Ti2V4CN5 (P3m1) was studied in DFT-r2SCAN, where its density ρ equals 5.849 g/cm^3, its average nearest-neighbour interatomic distance equals 2.073 angstrom, its lattice constant a equals 2.796 angstrom, its unit cell dimension c equals 15.99 angstrom and its mean V-site bond distance (CN = 6) equals 2.071 angstrom. Na3TaS4 (sodium tantalum sulfide) (P-43m, #215) was studied in DFT-PBEsol, where its density ρ equals 1.931 g/cm^3, its average nearest-neighbour interatomic distance equals 2.482 angstrom, its lattice constant a equals 6.877 angstrom and its mean Na-site bond distance (CN = 4) equals 2.823 angstrom. Within DFT-PBEsol, the Mg-Ti-Pd compound MgTi2Pd3 (P4/mmm, #123) is found to have a density ρ of 8.002 g/cm^3, an average nearest-neighbour interatomic distance of 2.732 angstrom, a lattice constant a of 2.861 angstrom, a unit cell dimension c of 11.14 angstrom and a mean Ti-site bond distance (CN = 14) of 2.910 angstrom. Within DFT-r2SCAN, LaRu2GeSi (I4mm, #107) is found to have a density ρ of 8.008 g/cm^3, an average nearest-neighbour interatomic distance of 2.563 angstrom, a lattice constant a of 4.263 angstrom, a unit cell dimension c of 10.08 angstrom and a mean Ru-site bond distance (CN = 4) of 2.407 angstrom. Ca3VO4 (calcium vanadium oxide) (P2/c, #13) was studied in DFT-HSE06, where its density ρ equals 3.853 g/cm^3, its average nearest-neighbour interatomic distance equals 2.279 angstrom, its lattice constant a equals 5.695 angstrom, its length of lattice vector b equals 6.605 angstrom, its unit cell dimension c equals 5.718 angstrom and its conventional-cell β equals 109.5 degrees. Within DFT-r2SCAN, Cr3Si-type Mo3Sn (-0.8% biaxial strain in the (110) plane) is found to have a density ρ of 10.31 g/cm^3, an average nearest-neighbour interatomic distance of 2.610 angstrom, a distance from tin to the closest atom in its first coordination shell of 2.830 angstrom, a d_max from Sn to its first coordination shell of 2.857 angstrom and a lattice strain Δd/d_0 of the (110) planes of 0.692 %. Within DFT-PBEsol, V5Si (vanadium silicide) (R-3m, #166) is found to have a density ρ of 5.999 g/cm^3, an average nearest-neighbour interatomic distance of 2.498 angstrom, a lattice constant a of 4.683 angstrom, a unit cell dimension c of 12.36 angstrom and a first-shell ⟨d⟩ at the V site of 2.671 angstrom. SrPdRhGe2 (strontium palladium rhodium germanide) (I-4m2, #119) was studied in DFT-r2SCAN, where its density ρ equals 7.563 g/cm^3, its average nearest-neighbour interatomic distance equals 2.656 angstrom, its lattice constant a equals 4.273 angstrom, its unit cell dimension c equals 10.64 angstrom and its mean Sr-site bond distance (CN = 16) equals 3.367 angstrom. WHf2S5Te (P3m1, #156) was studied in r²SCAN+D3(BJ), where its density ρ equals 7.141 g/cm^3, its average nearest-neighbour interatomic distance equals 2.538 angstrom, its lattice constant a equals 3.422 angstrom, its unit cell dimension c equals 19.01 angstrom and its first-shell ⟨d⟩ at the Hf site equals 2.512 angstrom. Within DFT-r2SCAN, Cu2CdSnSTe3 (Cm, #8) is found to have a density ρ of 5.780 g/cm^3, an average nearest-neighbour interatomic distance of 2.471 angstrom, a lattice constant a of 8.594 angstrom, a length of lattice vector b of 8.616 angstrom, a unit cell dimension c of 7.340 angstrom and a conventional-cell β of 125.2 degrees. Within DFT-r2SCAN, RuRhP (F-43m) is found to have a density ρ of 9.331 g/cm^3, an average nearest-neighbour interatomic distance of 2.386 angstrom, a lattice constant a of 5.510 angstrom and a mean Rh-site bond distance (CN = 4) of 2.386 angstrom. Cs2CdO2 (I4/mmm) was studied in DFT-r2SCAN, where its density ρ equals 4.770 g/cm^3, its average nearest-neighbour interatomic distance equals 2.366 angstrom, its lattice constant a equals 4.391 angstrom, its unit cell dimension c equals 14.82 angstrom and its mean Cs-site bond distance (CN = 5) equals 3.109 angstrom. Within DFT-r2SCAN, Pb3SiO8 (Cmmm, #65) is found to have a density ρ of 8.735 g/cm^3, an average nearest-neighbour interatomic distance of 1.947 angstrom, a lattice constant a of 6.746 angstrom, a length of lattice vector b of 6.755 angstrom, a unit cell dimension c of 6.487 angstrom and a mean Pb-site bond distance (CN = 6) of 2.170 angstrom. MgZn5S2Se2Te2 (C2, #5) was studied in DFT-HSE06, where its density ρ equals 4.701 g/cm^3, its average nearest-neighbour interatomic distance equals 2.468 angstrom, its lattice constant a equals 5.822 angstrom, its length of lattice vector b equals 17.26 angstrom, its unit cell dimension c equals 5.823 angstrom and its conventional-cell β equals 90.12 degrees. AlCo6P4 (P-6m2) was studied in DFT-r2SCAN, where its density ρ equals 6.938 g/cm^3, its average nearest-neighbour interatomic distance equals 2.241 angstrom, its lattice constant a equals 6.556 angstrom, its unit cell dimension c equals 3.244 angstrom and its mean Al-site bond distance (CN = 12) equals 2.692 angstrom. Within DFT-r2SCAN, the Zn-Ti-Pt compound ZnTiPt6 (P4/mmm, #123) is found to have a density ρ of 17.91 g/cm^3, an average nearest-neighbour interatomic distance of 2.748 angstrom, a lattice constant a of 3.915 angstrom, a unit cell dimension c of 7.763 angstrom and a mean Zn-site bond distance (CN = 12) of 2.771 angstrom. CdPbSn2S3Se (Pm, #6) was studied in DFT-PBEsol, where its density ρ equals 6.290 g/cm^3, its average nearest-neighbour interatomic distance equals 2.752 angstrom, its lattice constant a equals 6.998 angstrom, its length of lattice vector b equals 4.111 angstrom, its unit cell dimension c equals 7.077 angstrom and its conventional-cell β equals 108.3 degrees. Within r²SCAN+D3(BJ), Sc2SiGeS6 (R3, #146) is found to have a density ρ of 2.979 g/cm^3, an average nearest-neighbour interatomic distance of 2.266 angstrom, a lattice constant a of 6.249 angstrom, a unit cell dimension c of 18.94 angstrom and a first-shell ⟨d⟩ at the S site of 2.184 angstrom. Sr2TaNbO7 (strontium tantalum niobium oxide) (Cm, #8) was studied in DFT-HSE06, where its density ρ equals 4.760 g/cm^3, its average nearest-neighbour interatomic distance equals 1.960 angstrom, its lattice constant a equals 6.853 angstrom, its length of lattice vector b equals 10.31 angstrom, its unit cell dimension c equals 5.662 angstrom and its conventional-cell β equals 101.9 degrees. Ag2GeMoN4 (I-4, #82) was studied in DFT-HSE06, where its density ρ equals 6.670 g/cm^3, its average nearest-neighbour interatomic distance equals 1.976 angstrom, its lattice constant a equals 5.030 angstrom, its unit cell dimension c equals 8.665 angstrom and its mean Ag-site bond distance (CN = 4) equals 2.386 angstrom. Within DFT-r2SCAN, Cd2Hg2Se3S (C2) is found to have a density ρ of 6.570 g/cm^3, an average nearest-neighbour interatomic distance of 2.597 angstrom, a lattice constant a of 13.63 angstrom, a length of lattice vector b of 6.088 angstrom, a unit cell dimension c of 6.091 angstrom and a conventional-cell β of 116.5 degrees. ScGe2SbSe5 (Cm, #8) was studied in DFT-HSE06, where its density ρ equals 5.039 g/cm^3, its average nearest-neighbour interatomic distance equals 2.588 angstrom, its lattice constant a equals 12.76 angstrom, its length of lattice vector b equals 5.619 angstrom, its unit cell dimension c equals 9.132 angstrom and its conventional-cell β equals 134.7 degrees. Within DFT-r2SCAN, the Mn-Ru-Sn compound MnRu2Sn (Fm-3m, #225) (remark: not the ground state) is found to have a density ρ of 10.46 g/cm^3, an average nearest-neighbour interatomic distance of 2.686 angstrom, a lattice constant a of 6.203 angstrom and a mean Sn-site bond distance (CN = 8) of 2.686 angstrom. As measured, it has a = 6.217 Å (L21, 298 K). Within DFT-HSE06, CaCO3 (C2/m) is found to have a density ρ of 2.767 g/cm^3, an average nearest-neighbour interatomic distance of 1.485 angstrom, a lattice constant a of 6.618 angstrom, a length of lattice vector b of 5.021 angstrom, a unit cell dimension c of 7.819 angstrom and a conventional-cell β of 112.4 degrees. In the lab, CaCO3 (trigonal (marble), R-3c) shows a density of 2.71 g/cm³.